DFT results

[r²SCAN ΔSCF on r²SCAN+rVV10 geometries] non-crystalline SiO2 carrying 4.1 OH per nm² of surface, C atom (in a molecule with no bond to the surface; bonded to 3 H and C; one of 4 alike) of intact adsorbed SiH3(NiPr2), adsorbed at a surface density of 0.69 × 10¹⁴ per cm² (remark: its lab check passed, but had no case like this; one small patch, and a learned potential made the glass; the surface is metastable, as it has a lower form; at best metastable, as a reacted form is lower): C 1s binding energy (referenced to the vacuum level of the adsorbate-free surface, calibrated to one measured line) = 290.40 eV
[HSE06 on r²SCAN geometries] a-InGaZnO4 model prepared by cooling at 270 K/ps, O atom (bonded to 3 In and 1 Ga; 3.40 Å from the defect) at an O vacancy holding one H (charge +1; as H on metal; the missing O was bonded to 1 In, 1 Ga and 2 Zn; nearest metals Zn at 1.6 Å, In at 2.2 Å, Zn at 2.6 Å, Ga at 3.1 Å and In at 3.4 Å) (remark: such values missed their lab check; a learned potential made the glass; includes a lasting rearrangement of the glass): ¹⁷O quadrupolar coupling constant C_Q = 2.72 MHz